1. kesterite Cu2ZnSnSe4 (I-4), +2.4% biaxial strain in the (001) plane, other dimensions held: PET-MAD-S 1.6 (machine-learned potential) energy relative to the unstrained cell 10.17 meV/atom, mean in-plane stress, positive in tension 2.784 GPa
2. TiAl2 (Cmmm), sheared by +1.8% between the [010] and [100] axes: EAM (force field) energy relative to the unstrained cell 1.360 meV/atom, shear stress 1.456 GPa
3. CuCo7 (P4/mmm), biaxial ε∥ = -1.5%, (001) plane: MEAM (force field) energy relative to the unstrained cell 4.118 meV/atom, mean in-plane stress, positive in tension -3.925 GPa
4. cadmium chloride (CdCl2), nanosheet, both in-plane lattice constants changed by +1%: vdW-DF2 energy relative to the unstrained cell 0.915 meV/atom, mean in-plane stress, positive in tension 0.324 N/m
5. Cd4As2S (P3m1), -3% biaxial strain in the (0001) plane: MACE-MPA-0 (machine-learned potential) energy relative to the unstrained cell 14.23 meV/atom, mean in-plane stress, positive in tension -2.596 GPa
6. CuIn2Sn2 (C2/c), -4.5% uniaxial strain along [010], other dimensions held: DFT-PBEsol energy relative to the unstrained cell 18.80 meV/atom
7. InGa2N3 (Cm), -3% biaxial strain in the (001) plane, other dimensions held: PET-OMAD-S (machine-learned potential) energy relative to the unstrained cell 28.12 meV/atom, mean in-plane stress, positive in tension -12.64 GPa
8. Sn2Si3CGe4 (R3m), +3% biaxial strain in the (0001) plane, other dimensions held: GFN1-xTB (tight binding) energy relative to the unstrained cell 21.95 meV/atom, mean in-plane stress, positive in tension 4.925 GPa
9. Pb2HfSnO6 (Pmm2), biaxial ε∥ = -1%, (010) plane: PET-OMat-S (machine-learned potential) energy relative to the unstrained cell 2.087 meV/atom, mean in-plane stress, positive in tension -2.397 GPa
10. lanthanum yttrium oxide (LaYO3) (Cm), biaxial ε∥ = +2%, (001) plane: DFT (LDA) energy relative to the unstrained cell 8.716 meV/atom, mean in-plane stress, positive in tension 4.850 GPa
11. ordered GaP0.5As0.5 (Cm), uniaxially strained by +1.6% along [001], zero transverse strain: MACE-MPA-0 (machine-learned potential) energy relative to the unstrained cell 2.223 meV/atom, uniaxial stress, positive in tension 1.972 GPa
12. Mg2PCl (R3m), biaxial ε∥ = +2.4%, (0001) plane: MACE-MPA-0 (machine-learned potential) energy relative to the unstrained cell 8.368 meV/atom, mean in-plane stress, positive in tension 2.153 GPa